Simulation summary

## AgPuS₂ in P2₁/m, no. 11
r²SCAN shifted to the HSE06 gap results
refractive index at long wavelengths: 2.43
electronic permittivity: 5.89
refractive index at 589 nm: 2.59
birefringence at long wavelengths: 0.202
birefringence at 589 nm: 0.310
onset of direct absorption at 1 per μm: 2.66 eV